Simulation summary

[LDA against the same mixture relaxed again] Pt4OsTh5 in I4/m, compare: mixture: formation energy with respect to competing phases (LDA) = 15 meV atom⁻¹
[r2SCAN+rVV10] NiAs-type CoAs, (10-11)-oriented surface: WF = 4.8 eV
[the study of a defect (r2SCAN+rVV10, against HSE06's band edges)] Sn5Se4 in P2_1/c, zinc interstitial (Zn_i): ΔE_f of the defect at midgap under optimal growth conditions for its formation = 0.89 eV, interstitial E_f at E_F = E_g/2 (elemental chemical potential) = 0.19 eV
[r2SCAN+rVV10] Zn2SiS4 in I-42m: magnetic moment = 0.0 μB per atom
[r2SCAN] Al3PtPd3Si in R3: calculated density = 9.07 g/cm3, decomposition energy ΔE_d (compound minus competing phases) = 18 meV atom⁻¹, cohesive energy per atom = 5.05 eV/atom, total DOS at the Fermi energy = 0.22 per eV per atom
[r2SCAN] Co5Si in Pmmn: bulk modulus B_0 = 192 GPa
[r2SCAN] CrAs in P6_3/mmc: magnetic moment = 0.0 μB per atom [experimental value: CrAs (zincblende, F-43m): saturation moment per atom = 1.5 μB (film, 300 K, epitaxial on GaAs(001), field in plane, SQUID magnetometry)]
[r2SCAN+rVV10] Y3Si6N11 in P4bm, (100) surface: semilocal ionization energy = 5.20 eV, electron affinity (semilocal DFT) = 1.74 eV